DFT results

Q: What does GGA-PBEsol give for the band of the C-C stretch of CH3 bonded to C (the lower in wavenumber of 2 such; one mode per cell) at the reacting site after the step O-HfCl3* + iPrOH → O-HfCl2(OiPr)* + HCl (earlier: HfCl4 binds at O-H and loses Cl as HCl) on α-cristobalite SiO2(101) with 4.9 single silanols per nm² (1.6 nm² cell) (remark: such values missed their lab check in r2SCAN+rVV10; another conformer than in r2SCAN+rVV10; the product may have lower forms)?
A: The harm. freq. is 859 cm^-1.